{"compound": "Ba2La4CuPtO10", "space_group": "Cmmm, #65", "method": "r²SCAN", "volume [Å³/atom]": 16}